First-principles data

## Cs3TeH (Pm-3m, no. 221)
PET-OMat-S (machine-learned potential) results
volume: 42.5 Å³ per atom